- copper (No. 225), B atom adsorption on the (100) surface, unreconstructed (9 -1 1), [011]-oriented steps, w = 11.4 Å, step-site B at 1 per 7.6 Å of step, coordination 2 Cu(edge) + 2 Cu(terrace) + 1 Cu(subsurface): PBEsol (remark: converged only to about 0.04 eV) change in work function (Φ − Φ_clean) 0.23 eV